DFT results

When a 2D sheet of BiSbTe3 [R3m] (number of layers: 3) is calculated with DFT-LDA, the ionization energy is 5.0 eV.
When the (10-10) surface of Al6As5P [P31m] (6.0 Å film) is calculated with WC, the ionization energy is 5.4 eV.